At the hybrid DFT (HSE06) level, a C_S center in stibnite antimony trisulfide (4c Wyckoff site, 3 Sb neighbors, mean distance 2.72 Å) (remark: an unsure finite-size correction) shows a (+6/+2) CTL above the VBM of 0.68 eV and a (+6/+2) CTL below the CBM of 1.16 eV.

At the DFT (r2SCAN) level, the Al_Si-F_O associate in hafnium silicate in I4_1/amd, #141 (charge state 0) (remark: such values missed their lab check) shows an O 1s E_B(defective) − E_B(pristine) in the initial-state picture for an atom 4.1 Å from the defect centre of -0.05 eV and an O 1s E_B(defective) − E_B(pristine) in the initial-state picture for an atom 4.9 Å from the defect centre of 0.29 eV.

According to harmonic transition-state theory on optB88-vdW//rev-vdW-DF2, the reaction Sc(acac)3* → Sc(CH3C(O)CHC(CH2)O)(acac)2* + H* on Al/Sc-terminated Al3Sc(111) precovered with 4.9 CH3 per nm² (2.03 nm² cell, acac: acetylacetonate) (remark: the same calculation in rev-vdW-DF2 missed its lab check on clean surfaces' barriers; may be too fast, as any rise to the separated fragments isn't counted) has a lg(k_fwd/s⁻¹) at 200 °C of 2.8, a lg(k_fwd/s⁻¹) at 300 °C of 4.7 and a lg(k_fwd/s⁻¹) at 400 °C of 6.0.

According to PBEsol on r²SCAN geometries, a vanadium interstitial defect in TiTaN2 in I4_1/amd, #141 (ordered phase of the alloy) (remark: not checked against measurements) has a solution energy of V relative to bulk V of 6.72 eV.

According to r²SCAN with semicore states, a Zn atom (bonded to 4 O at 1.95 to 2.02 Å) in amorphous ternary oxide containing indium and zinc in a mole ratio of 1 to 2 (undefected host, quenched structure no. 5) (remark: such values missed their lab check; a learned potential made the glass) has a nuclear quadrupole coupling constant C_Q of ⁶⁷Zn of -12.1 MHz.

At the hybrid DFT (HSE06) level, As on Ga's site next to interstitial H in zinc-blende GaAs in F-43m (net spin 1 μB at charge 0 and 0 μB at charge -1) (remark: one charge is never the lowest (negative U)) shows a (0/-1) CTL above the VBM of 1.08 eV and a (0/-1) CTL below the CBM of 0.27 eV.

According to HSE06-D3(BJ)//r²SCAN+rVV10, the etch step (*N)2SiF2 + HCl(g) → (*N)SiClF2 + *NH (HCl breaking the Si-N back bond; once the site has reacted with 1 HF) on β-Si3N4(10-10) with 4.5 NH2 and 4.5 NH per nm² (1.32 nm² cell) has a calculated electronic gap of the starting thin slab model, counting surface states of 4.73 eV, an E_HOMO − E_vac of the slab before reaction of -5.59 eV, a lowest unoccupied orbital energy of the initial slab on the absolute vacuum scale of -0.86 eV and a calculated E_gap (thin slab, incl. surface states, products adsorbed) of 4.67 eV.

According to DFT (r2SCAN), S-doped BP (F-43m, 6.7×10²⁰ cm⁻³, 1.56% of P sites substituted) (neutral dopants arranged periodically, fixed undoped r2SCAN cell, without spin-orbit interaction) (remark: the same calculation in HSE06 missed its lab check) has an ε_F − ε_v of 1.579 eV, an optical m* for n-type carriers of 0.387 m0 and a bare plasma energy of 1.55 eV.

According to HSE06 on r²SCAN geometries, an O atom (bonded to 3 Ga; 3.11 Å from the defect) at an O vacancy holding one H (charge +1; as H on metal; the missing O was bonded to 3 Ga; nearest metals Ga at 1.8 Å, Ga at 2.1 Å, Ga at 2.9 Å, Ga at 3.1 Å and Ga at 3.7 Å) in amorphous Ga-Zn oxide (Ga:Zn = 5:1) (remark: such values missed their lab check; a learned potential made the glass; includes a lasting rearrangement of the glass) has a C_Q(¹⁷O) of 5.31 MHz.

At the r²SCAN with semicore states level, an O atom (bonded to 2 In and 1 Ga at 1.86 to 2.18 Å) in amorphous In-Ga oxide (In:Ga = 1:1) (defect-free, quenched sample 5) (remark: such values missed their lab check; a learned potential made the glass) shows a C_Q(¹⁷O) of 5.43 MHz.

At the RPBE level, an ordered alloy with Si substituting for 1 of 32 Ge atoms in germanium in Fd-3m, #227 (I-43m Ge31Si cell, zero net charge, [111] tensile loading, transverse and shear stresses relaxed) (remark: not checked against measurements; earlier instabilities weren't tested) shows an ideal tensile strength σ_ideal at the first Cauchy stress maximum of 11.1 GPa, an engineering strain corresponding to the ideal tensile strength of 17.5 % and a relative change in theoretical tensile strength σ_th vs. the pure host of 2.3 %.

At the r²SCAN+rVV10 level, a surface Au atom (bonded to 9 Au, and to Cl of the adsorbate; level with the adsorbate-free surface's top heavy atom; one of 3 alike) beside the adsorbed product of the step MoO2Cl2 → MoO2Cl* + Cl* on bare Au(111) slab (adsorbate coverage of 0.86 per nm²) (remark: the real surface's full reconstruction is left out; the product may have lower forms) shows a lower end of the Au–Au bond-length range of 2.79 Å, a d_max(Au–Au) of 3.21 Å and a gold–chlorine bond distance to the adsorbate of 2.62 Å.

According to PBEsol on HSE06 geometries, the Hf_Al-V_Al associate in aluminum nitride (charge -1, spin 1/2, about C1 symmetry, nucleus: Al with 4 N at 1.87 to 1.90 Å, 1.87 Å from the atom with the most spin) (remark: the isotropic part lacks core polarization) has a ²⁷Al isotropic hyperfine coupling constant of -22.0 MHz and a ²⁷Al dipolar hyperfine coupling b (A_∥ = a_iso + 2b) of 0.77 MHz.

At the HSE06 on r²SCAN geometries level, an O atom (bonded to 3 Ga; 2.76 Å from the defect) at interstitial H (charge -1; as H on metal; nearest metals Ga at 1.6 Å, Ga at 1.9 Å, Ga at 2.9 Å, Ga at 3.0 Å and Ga at 3.4 Å) in Ga2O3 (amorphous) (remark: such values missed their lab check; a learned potential made the glass; usually not the lowest form at this charge; includes a lasting rearrangement of the glass) shows a C_Q(¹⁷O) of 3.91 MHz.

According to HSE06 ΔSCF on r²SCAN+rVV10 geometries, an F atom (in ClF; bonded to Cl) of reacted ClF3 (split into ClF (on O) and 2 × F (on Zr)) on hydroxyl-covered monoclinic ZrO2(-111) with a bridging OH density of 4.5 × 10¹⁴ cm⁻² (adsorbate coverage of 0.75 per nm²) (remark: not checked against measurements; other products may be lower) has a F 1s core-level shift vs. the mean of the 3 F atoms bonded to Cl in gas-phase ClF3 of -5.17 eV.

At the r²SCAN+rVV10 level, a short-circuited MIM structure (insulator: wurtzite AlN(0001), electrodes: WSi2(110)) (8 cation planes thick, tetragonal WSi2 strained to fit the film, abrupt single-domain model, polarized from bottom to top, with one N vacancy in the outermost layer at the top interface, one per 75 Å², neutral cell, planes counted from the interface that the polarization points away from) (remark: not checked against measurements; an electrode reconstructed) shows a shift of the local bands in cation layer 7 caused by the defect, measured from the Fermi energy of -0.07 eV and a shift of the local bands in cation layer 8 caused by the defect, measured from the Fermi energy of -0.16 eV.